Calculated properties

α-cristobalite SiO2(101) terminated by 4.9 non-geminal single silanol groups per nm², reaction O-WCl4* + AlEt3 → O-WEtCl3* + AlEt2Cl (ligand swap with a co-reactant; following O-H* + WCl5 → O-WCl4* + HCl; the grafted W is bonded to one O and one OH of the surface), 1.63 nm² slab cell
functional: HSE06-D3(BJ)//r²SCAN+rVV10 with a ωB97M-V cluster correction
remark: not checked against measurements; a lower path may exist
overall barrier height, largest energy difference between any state and a later, higher one, counting desorption: 1.33 eV

non-crystalline Ga-Zn oxide of metal composition Ga:Zn = 1:5, Zn atom (bonded to 4 O; 3.99 Å from the defect) at an O vacancy (charge +2; the missing O was bonded to 1 Ga and 2 Zn; nearest metals Zn at 1.8 Å, Zn at 1.8 Å, Ga at 2.9 Å, Zn at 3.1 Å and Zn at 3.5 Å)
functional: DFT-r2SCAN
remark: such values missed their lab check; a learned potential made the glass
QCC C_Q for Zn-67: -26.1 MHz
asymmetry parameter of the nuclear quadrupole interaction: 0.25

t-ZrO2 (001) slab in vacuum (P42/nmc, 5 cation layers), pristine surface, indexed using lattice parameters 3.6, 3.6 and 5.2 Å
functional: r²SCAN on r²SCAN+rVV10 geometries
remark: not checked against measurements; it may have no barrier to the lower form; only metastable
surface energy σ (mean of both faces): 1.38 J m⁻²
energy with respect to the bulk monoclinic (P21/c) phase: 524.1 meV per cation
absolute vacuum-level difference between the two surfaces: 0.01 eV

the reactant complex of the gas-phase ligand exchange Cu(dmap)2 + SiH2Cl2 → CuH(dmap) + SiHCl2OCH(CH2N(CH3)2)(CH3), doublet; dmap: 1-dimethylamino-2-propoxide
functional: ωB97X-D3(BJ)
r(Cu–O) of the scissile bond: 2.01 Å
Mayer bond index of the Cu-O bond that the reaction cleaves: 0.80
r(Si–H) of the scissile bond: 1.47 Å
Mayer bond index of the Si-H bond that the reaction cleaves: 0.92
r(Cu–H) for the bond made in the reaction: 3.44 Å
Cu-H MBO (bond formed on reaction): 0.00